4H-SiC in P63mc, Si on C's site next to vanadium (V, which isn't a vacancy) on Si's site, 4H polytype, charge -1, spin 1, on the quasi-cubic site of C and the quasi-cubic site of Si, about C3v symmetry, nucleus: C with 3 Si at 1.83 to 1.84 Å and 1 V at 2.00 Å, 2.0 Å from the atom with the most spin, mean of 3 alike by DFT-HSE06 => isotropic HFCC for ¹³C -10.3 MHz, ¹³C anisotropic hyperfine parameter b (A∥ = a + 2b) 1.47 MHz, ∫(ρ↑ − ρ↓) dV over the atom's Voronoi cell 0.010 electrons, s-projected spin magnetization within the atom's PAW sphere -0.003 electrons, PAW-sphere p spin population of the atom -0.011 electrons
C in Fd-3m, Li on C's site, charge 0, spin 3/2, about C3v symmetry, nucleus: C with 4 C at 1.48 to 1.55 Å, 1.48 Å from the atom with the most spin, mean of 3 alike by DFT-HSE06 => isotropic HFCC for ¹³C -6.21 MHz, ¹³C anisotropic hyperfine parameter b (A∥ = a + 2b) 0.97 MHz, ∫(ρ↑ − ρ↓) dV over the atom's Voronoi cell 0.007 electrons, s-projected spin magnetization within the atom's PAW sphere -0.003 electrons, PAW-sphere p spin population of the atom -0.004 electrons